Calculated properties

compound, system, functional, remark, ⁶⁷Zn quadrupole coupling constant (C_Q) [MHz], quadrupole asymmetry parameter η
"indium zinc oxide (amorphous, 1 In per 3 Zn)", "Zn atom (bonded to 3 O; to 4 O without the defect; 2.85 Å from the defect) at an O vacancy holding one H (charge +1; as H on metal; the missing O was bonded to 1 In and 3 Zn; nearest metals Zn at 2.0 Å, Zn at 2.1 Å, In at 2.4 Å, Zn at 2.8 Å and Zn at 3.4 Å)", r2SCAN, such values missed their lab check; a learned potential made the glass, 52.4, 0.55